Calculated properties

formula  symmetry  case  theory  strain along the (001) plane normal [%]
NbTiSc$_2$Ge$_2$  No. 115  -3% biaxial strain in the (001) plane  r²SCAN  1.813